formula  symmetry  case  theory  remark  result
DyMnB4  Pbam, No. 55  -  r2SCAN meta-GGA  -  V/N 9.7 A^3/atom
defect chalcopyrite cadmium thioaluminate  -  -  r2SCAN+rVV10  -  magnetic moment 0.00 Bohr magnetons per atom
GaSiTe  R-3m  -  HSE06 hybrid DFT  -  calculated VBM–CBM gap 1.10 eV
AcMg2Si2  P4/mmm  -  DFT (PBEsol)  -  magnetic moment 0.00 Bohr magnetons per atom
Ba6Zn2Ga  Fmmm, No. 69  -  optB86b-vdW  -  V/N 41.0 A^3/atom
(201)-oriented Ni2CrWO8 surface  Pmma, No. 51  -  r2SCAN meta-GGA  may be polar  γ_surf 0.74 J m⁻²
(121)-oriented MnCoGe surface  Ima2, No. 46  -  r2SCAN meta-GGA  -  γ_surf 1.66 J m⁻²
K3AgMo4O12  Im-3m  spin-orbit: if heavy  r2SCAN meta-GGA  -  r2SCAN electron-phonon resistivity at 300 K in the lowest-resistivity direction, including any SOC correction 9.89 μΩ-cm; resistivity along the most resistive direction divided by that along the least resistive (r²SCAN, any spin-orbit correction included) 1.00; phonon contribution to the resistivity at 77 K from Ziman's formula with the r2SCAN functional and any spin-orbit coupling (SOC) correction 0.48 μΩ-cm; temperature coefficient of resistivity (TCR) due to electron-phonon scattering at 300 K 0.522 % per K; Drude relaxation time at 300 K (r2SCAN, with any spin-orbit correction) 19.7 fs; unscreened free-carrier plasma energy (r2SCAN meta-GGA, any SOC correction included) 5.01 eV
HfSi2As2S2  P-3m1  -  r2SCAN+D4  -  B0 35 GPa
CuNi4O5  P-1  -  r2SCAN+U+rVV10  -  calculated VBM–CBM gap 1.59 eV
alpha-Hg2MoO4  C2/c  -  r2SCAN with independent particles and HSE06's gap, where absorption reaches 1 per μm  by direct transitions alone, 0.12 eV above the indirect gap  absorption onset (α = 1 μm⁻¹) 2.78 eV
LiGe3N4  Aea2, No. 41  -  r2SCAN+rVV10  -  V/N 11.7 A^3/atom
LiMg4InSi  P4/mmm, No. 123  -  r2SCAN meta-GGA  -  magnetic moment 0.00 Bohr magnetons per atom
KTlSe  Pmn2_1, No. 31  -  r2SCAN+rVV10  -  B0 18 GPa
Zr3WN6  Cmc2_1, No. 36  -  Boltzmann equation in r2SCAN  -  off-diagonal share of the lattice thermal conductivity at 300 K from r2SCAN Boltzmann transport 6.39 %; κph anisotropy (most conductive over least conductive direction) at T = 300 K in r2SCAN 1.7; minimum over directions of the r2SCAN lattice thermal conductivity (LTC) at 300 K 4.63 W/(m K); mean fractional phonon linewidth ⟨Γ/ω⟩ at T = 300 K from r²SCAN 1.7 %; directionally averaged lattice thermal conductivity κL at 300 K from the r2SCAN phonon BTE 6.48 W/(m K)
IrSiS  P2_1/c, No. 14  temperature: 300  Boltzmann equation in the hybrid HSE06  -  average lattice thermal conductivity at 300 K (HSE06) 38.2 W/(m K); smallest principal value of the HSE06 BTE lattice thermal conductivity tensor at 300 K 33.67 W/(m K); κL,max/κL,min at 300 K (HSE06, BTE) 1.24; average fractional linewidth Γ/ω at T = 300 K from the HSE06 phonon BTE 0.34 %; HSE06 BTE fraction of phonon thermal conductivity arising from intermode tunneling at 300 K 0.17 %
Mn3As2  Ibam  -  r2SCAN meta-GGA  -  formation enthalpy -0.43 eV/atom
Hf4CN3  P3m1, No. 156  -  DFT (PBEsol)  -  magnetic moment 0.00 Bohr magnetons per atom
ordered PtGe0.75Si0.25Te  R3, No. 146  -  r2SCAN+rVV10  -  shear elastic modulus 78 GPa; elastic modulus 194 GPa
HfTiN2  P63/mmc  -  DFT (PBEsol)  -  shear elastic modulus 186 GPa; elastic modulus 458 GPa
HgCd3In2As2S4  P1  -  HSEsol  -  calculated VBM–CBM gap 1.25 eV
BiIn2Te4  I4/m, No. 87  -  r2SCAN+rVV10  -  shear elastic modulus 14 GPa; elastic modulus 33 GPa
ScPt3B  Cmm2, No. 35  -  r2SCAN meta-GGA  -  formation enthalpy -0.90 eV/atom
Sc2ThO4  Cmcm, No. 63  -  r2SCAN meta-GGA  -  V/N 12.6 A^3/atom